When tetragonal AgAsGe (P42/mmc) is calculated with PET-OMAD-S (machine-learned potential), the frequency of the lowest Γ-point optical mode (negative values denote imaginary frequencies) is -62.25 cm-1. When rhombohedral yttrium aluminum oxide YAlO3 (R-3c) (+2.25% (0001) biaxial strain, out-of-plane dimension fixed) is calculated with GGA-PBEsol, the frequency of the lowest Γ-point optical mode (negative values denote imaginary frequencies) is 40.88 cm-1. We ran GGA-PBE on trigonal HgSeTeZn (P3m1) (at the lattice parameters of CdZnSeTe) and found that its frequency of the lowest Γ-point optical mode (negative values denote imaginary frequencies) is 27.69 cm-1. When an ultrathin sheet of tungsten rhenium oxide WReO6 is calculated with GGA-PBE, the frequency of the lowest Γ-point optical mode (negative values denote imaginary frequencies) is 53.46 cm-1. We ran MACE-MPA-0+D3(BJ) (machine-learned potential) on In3GaP4 (P-4m2) (-1.6% biaxial strain in the (001) plane) and found that its frequency of the lowest Γ-point optical mode (negative values denote imaginary frequencies) is 58.44 cm-1. When monoclinic ordered Ge0.75Si0.25 (C2/m) is calculated with r²SCAN, the frequency of the lowest Γ-point optical mode (negative values denote imaginary frequencies) is 68.91 cm-1. When NaLaHf2O6 (P4/mmm) is calculated with GGA-PBE, the frequency of the lowest Γ-point optical mode (negative values denote imaginary frequencies) is -76.20 cm-1. We ran EAM (force field) on NiTi2 (Fm-3m) (on the lattice of NiCu2) and found that its frequency of the lowest Γ-point optical mode (negative values denote imaginary frequencies) is 341.8 cm-1.